Computed values

NaGaTe2 [P-4m2], +1% biaxial strain in the (001) plane; r2SCAN meta-GGA; strong-absorption onset (α = 10 μm⁻¹) 2.649 eV; optical reflectance for 589 nm light 23.12 %; refractive index at 589 nm 2.843; extinction coefficient k at 589 nm 0.150; refractive index at 193 nm 1.763; extinction coefficient k at 193 nm 2.121
rhombohedral KSc₂NbO₆ [R3, #146]; LAK; strong-absorption onset (α = 10 μm⁻¹) 4.311 eV; optical reflectance for 589 nm light 13.36 %; refractive index at 589 nm 2.152; extinction coefficient k at 589 nm 0.000; refractive index at 193 nm 2.348; extinction coefficient k at 193 nm 1.167
tetragonal ordered Sn₀.₆₂₅Ge₀.₃₇₅O [I4mm, #107]; TM; strong-absorption onset (α = 10 μm⁻¹) 2.354 eV; optical reflectance for 589 nm light 30.54 %; refractive index at 589 nm 3.465; extinction coefficient k at 589 nm 0.142; refractive index at 193 nm 1.558; extinction coefficient k at 193 nm 1.187
Zn3HgSe2Te2 [Amm2]; DFT (PBEsol); strong-absorption onset (α = 10 μm⁻¹) 1.913 eV; optical reflectance for 589 nm light 33.81 %; refractive index at 589 nm 3.594; extinction coefficient k at 589 nm 0.783; refractive index at 193 nm 1.754; extinction coefficient k at 193 nm 2.380
orthorhombic ordered Zn₀.₅Cd₀.₅Se₀.₂₅Te₀.₇₅ [Amm2, #38]; r2SCANh; strong-absorption onset (α = 10 μm⁻¹) 3.019 eV; optical reflectance for 589 nm light 22.66 %; refractive index at 589 nm 2.805; extinction coefficient k at 589 nm 0.172; refractive index at 193 nm 1.852; extinction coefficient k at 193 nm 2.119
Cd5S4Se [I4/m], +1% uniaxial strain along [001]; r2SCAN meta-GGA; strong-absorption onset (α = 10 μm⁻¹) 2.743 eV; optical reflectance for 589 nm light 28.22 %; refractive index at 589 nm 3.266; extinction coefficient k at 589 nm 0.041; refractive index at 193 nm 1.558; extinction coefficient k at 193 nm 1.844
orthorhombic SrBF₅ [Pmn2₁, #31]; HSE12; strong-absorption onset (α = 10 μm⁻¹) 11.32 eV; optical reflectance for 589 nm light 2.779 %; refractive index at 589 nm 1.400; extinction coefficient k at 589 nm 0.000; refractive index at 193 nm 1.445; extinction coefficient k at 193 nm 0.000
orthorhombic BeCu₂GeS₄ [Ama2, #40]; B3PW91; strong-absorption onset (α = 10 μm⁻¹) 2.794 eV; optical reflectance for 589 nm light 22.74 %; refractive index at 589 nm 2.823; extinction coefficient k at 589 nm 0.000; refractive index at 193 nm 3.008; extinction coefficient k at 193 nm 1.250
Rb2Ag2SnSe4 [C222]; HSE06 hybrid DFT; strong-absorption onset (α = 10 μm⁻¹) 3.480 eV; optical reflectance for 589 nm light 17.02 %; refractive index at 589 nm 2.397; extinction coefficient k at 589 nm 0.128; refractive index at 193 nm 1.982; extinction coefficient k at 193 nm 1.320
trigonal ZnO [P3m1, #156], (0001)-plane biaxial strain: +3.6%; M08-HX; strong-absorption onset (α = 10 μm⁻¹) 5.852 eV; optical reflectance for 589 nm light 7.103 %; refractive index at 589 nm 1.727; extinction coefficient k at 589 nm 0.000; refractive index at 193 nm 1.927; extinction coefficient k at 193 nm 0.335; vs observed: unstrained ZnO (wurtzite, P63mc): refractive index 2 (300 K)
Ag2ZnSiS2Te2 [C2]; r2SCAN meta-GGA; strong-absorption onset (α = 10 μm⁻¹) 2.426 eV; optical reflectance for 589 nm light 27.74 %; refractive index at 589 nm 3.197; extinction coefficient k at 589 nm 0.286; refractive index at 193 nm 2.035; extinction coefficient k at 193 nm 1.926
orthorhombic MgPb₃Se₂Te₂ [Cmm2, #35]; r2SCAN meta-GGA; strong-absorption onset (α = 10 μm⁻¹) 1.807 eV; optical reflectance for 589 nm light 48.66 %; refractive index at 589 nm 5.283; extinction coefficient k at 589 nm 1.297; extinction coefficient k at 193 nm 1.604
rhombohedral LuAlB₂O₆ [R3̄, #148], ε_biax = +2.4% in the (0001) plane, all other strains zero; r2SCAN meta-GGA; strong-absorption onset (α = 10 μm⁻¹) 6.779 eV; optical reflectance for 589 nm light 8.156 %; refractive index at 589 nm 1.800; extinction coefficient k at 589 nm 0.000; refractive index at 193 nm 2.236; extinction coefficient k at 193 nm 0.035
rhombohedral ordered LaAl₀.₅In₀.₅O₃ [R3̄, #148]; MS2; strong-absorption onset (α = 10 μm⁻¹) 5.081 eV; optical reflectance for 589 nm light 13.86 %; refractive index at 589 nm 2.186; extinction coefficient k at 589 nm 0.000; refractive index at 193 nm 2.408; extinction coefficient k at 193 nm 1.059
coesite (SiO₂); HSE06 hybrid DFT; strong-absorption onset (α = 10 μm⁻¹) 9.377 eV; optical reflectance for 589 nm light 4.621 %; refractive index at 589 nm 1.548; extinction coefficient k at 589 nm 0.000; refractive index at 193 nm 1.647; extinction coefficient k at 193 nm 0.000; vs observed: refractive index 1.599 (coesite, monoclinic, at 589 nm)
Sr4Ga6O12S [I-43m]; HSE06 hybrid DFT; strong-absorption onset (α = 10 μm⁻¹) 5.342 eV; optical reflectance for 589 nm light 6.824 %; refractive index at 589 nm 1.707; extinction coefficient k at 589 nm 0.000; refractive index at 193 nm 2.355; extinction coefficient k at 193 nm 0.556